Computed values

Q: What does r2SCAN meta-GGA give for a dilute H solute in C2NbTi2 (space group C2/c)?
A: The heat of solution of hydrogen on the carbon sublattice is -0.30 eV, the C-site substitutional solution enthalpy of H at solute saturation is 0.60 eV and the H_C defect relaxation volume ΔV_rel is -2.7 Å³.

Task: estimate the r2SCAN meta-GGA result for a dilute H solute in C4HfNb3 (space group Pm-3m).
Answer: heat of solution of hydrogen on the carbon sublattice -0.17 eV, C-site substitutional solution enthalpy of H at solute saturation 0.16 eV and H_C defect relaxation volume ΔV_rel 0.2 Å³